Crystal	Symmetry	Theory	Mixing energy relative to SnS2 and HfS2 in the Pbcn structure [meV atom⁻¹]
HfSn3S8	P2	MS-B86bl	6.327